Computed values

* NbAl$_3$ intermetallic (#139), K diffusing by the vacancy mechanism, on Al's site, paired with a vacancy of Al: PBEsol on r2SCAN geometries (remark: not checked against measurements; an upper bound; activation energies built on it missed their lab check) migration energy in the (001) plane 1.89 eV, upper bound on the 3D migration barrier 2.41 eV, highest saddle-point energy for solute jumps, relative to the most stable solute–vacancy pair 1.18 eV
* rutile GeO2 (P42/mnm), K migration by the interstitial mechanism, path: the lowest for long-range travel along one line, charge +1: r²SCAN (remark: not checked against measurements) migration energy 0.25 eV, volume of migration, defined as +∂E$_m$/∂p 1.1 Å^3, rate of change of the diffusion barrier with equibiaxial tensile strain in the (001) plane -22 meV/%, min. dE_m/dε over orientations (uniaxial stress ∥ [100], tensile ε > 0) -32 meV/%, (∂E$_m$/∂ε)_max over orientations, uniaxial stress along [100], tension positive 20 meV/%
* diffusion of the N vacancy along the Σ3 (111)[1-10] symmetric tilt grain boundary in rock-salt TiN: GGA-PBEsol (remark: not checked against measurements) migration energy along [1$\bar{1}$0] 3.21 eV, migration energy along [11$\bar{2}$] 3.21 eV, excess migration barrier over bulk for the easiest direction -0.50 eV, migration barrier in the easiest direction minus the bulk's, plus the segregation energy -0.55 eV
* zinc-blende GaP (F-43m), Zn migration by the interstitial mechanism, path: the lowest for long-range travel, charge 0: GGA-PBEsol (remark: not checked against measurements) migration energy 1.00 eV
* vanadium nitride (V$_2$N) (#162), Ag hopping between interstitial positions: RPBE on r2SCAN geometries (remark: not checked against measurements) migration energy in the (001) plane 1.63 eV, migration energy for three-dimensional diffusion 2.89 eV, transition-state solution energy of Ag, highest saddle, vs. elemental bulk Ag 8.35 eV
* cuprite (Cu$_2$O), Ca hopping between interstitial positions, path: the lowest for long-range travel, charge +2: r²SCAN (remark: not checked against measurements) migration energy 0.26 eV
* zircon-type HfSiO$_4$, Pt hopping between interstitial positions, path: the lowest for long-range travel along one line, charge 0: HSE06 (remark: not checked against measurements) migration energy 0.76 eV, volume of migration, defined as +∂E$_m$/∂p 1.8 Å^3, rate of change of the diffusion barrier with equibiaxial tensile strain in the (001) plane -67 meV/%, min. dE_m/dε over orientations (uniaxial stress ∥ [100], tensile ε > 0) -39 meV/%, (∂E$_m$/∂ε)_max over orientations, uniaxial stress along [100], tension positive -25 meV/%
* iridium oxide (IrO$_2$) (#136), Pd hopping between interstitial positions: optB86b-vdW on r2SCAN geometries (remark: not checked against measurements) migration energy along [001] 0.12 eV, migration energy for three-dimensional diffusion 1.95 eV, transition-state solution energy of Pd, highest saddle, vs. elemental bulk Pd 5.34 eV
* tungsten carbide (WC) (#187), Be diffusing by the vacancy mechanism, on C's site, paired with a vacancy of C: optB86b-vdW on r2SCAN geometries (remark: not checked against measurements; activation energies built on it missed their lab check) migration energy in the (001) plane 3.03 eV, upper bound on the 3D migration barrier 4.91 eV, highest saddle-point energy for solute jumps, relative to the most stable solute–vacancy pair 0.84 eV
* niobium nitride (Nb$_2$N) (#162), Sc diffusing by the vacancy mechanism, on Nb's site, paired with a vacancy of Nb: r²SCAN (remark: not checked against measurements; activation energies built on it missed their lab check) migration energy in the (001) plane 3.17 eV, upper bound on the 3D migration barrier 3.73 eV, highest saddle-point energy for solute jumps, relative to the most stable solute–vacancy pair 2.38 eV
* diffusion of the interstitial N along the (112)[1-10] symmetric tilt grain boundary in θ-CuAl2: GGA-PBEsol (remark: not checked against measurements; some host atoms leave their sites in the lowest form) migration energy along [1$\bar{1}$0] 1.72 eV, migration energy along [11$\bar{1}$] 1.72 eV, excess migration barrier over bulk for the easiest direction 0.17 eV, migration barrier in the easiest direction minus the bulk's, plus the segregation energy 0.04 eV
* RhSi (Pnma), Re migration by the vacancy mechanism, on Rh's site, paired with a vacancy of Rh, axes b < a < c: r²SCAN (remark: not checked against measurements; activation energies built on it missed their lab check) migration energy along [010] 3.11 eV, upper estimate of the hopping barrier for two-dimensional migration within the (001) plane 3.25 eV, upper bound on the 3D migration barrier 3.92 eV, highest saddle-point energy for solute jumps, relative to the most stable solute–vacancy pair 3.11 eV
* hafnium carbide (HfC) (#225), Cd diffusing by the vacancy mechanism, on C's site, paired with a vacancy of C: optB86b-vdW on r2SCAN geometries (remark: not checked against measurements; activation energies built on it missed their lab check) migration energy for three-dimensional diffusion 3.79 eV, highest saddle-point energy for solute jumps, relative to the most stable solute–vacancy pair 2.45 eV
* molybdenum carbide (Mo$_2$C) (#60), Ir hopping between interstitial positions, axes a < c < b: r²SCAN (remark: not checked against measurements; a lower, disordered structure isn't counted) migration energy along [001] 0.80 eV, migration energy for three-dimensional diffusion 1.40 eV, transition-state solution energy of Ir, highest saddle, vs. elemental bulk Ir 6.34 eV
* niobium carbide (NbC) (#225), Ge diffusing by the vacancy mechanism, on Nb's site, paired with a vacancy of Nb: r²SCAN (remark: not checked against measurements; activation energies built on it missed their lab check) migration energy for three-dimensional diffusion 4.00 eV, highest saddle-point energy for solute jumps, relative to the most stable solute–vacancy pair 1.10 eV
* diffusion of the W self-interstitial along the (103)[010] symmetric tilt grain boundary in C11b WSi2: RPBE (remark: not checked against measurements; a path might leave an antisite behind; may depend on the cell's width) migration energy along [$\bar{3}$01] 3.79 eV, excess migration barrier over bulk for the easiest direction 0.67 eV, migration barrier in the easiest direction minus the bulk's, plus the segregation energy -2.55 eV